{"compound": "bare Mo(110) versus 4H-SiC(0001), with one H on each top Si atom", "system": "initial uptake of MoO2Cl2 after the inhibitor aniline (100 Pa; a layer with a one-molecule gap in each cell wherever it stays), precursor at 10 Pa", "method": "transition-state theory on r²SCAN+rVV10 (no better than guessing on published processes)", "remark": "this method missed its lab check on sticking probabilities; first steps on ideal surfaces, not a film's selectivity; this approach missed its lab check on selectivity; uptake on Mo(110) may be too high", "log10 of the uptake rate on Mo(110) over that on H-terminated SiC (250 °C)": 13.3}